Computed values

Task: estimate the r²SCAN result for diffusion of interstitial platinum in cadmium telluride (q = 0).
Answer: migration energy (Em) for three-dimensional transport 0.51 eV

Task: estimate the RPA+ on HSE06's orbitals result for diffusion of interstitial iron in gallium(III) nitride (q = +2, unpaired electrons: 4) (remark: this method missed its lab check).
Answer: migration energy barrier Em within the (0 0 1) plane 1.06 eV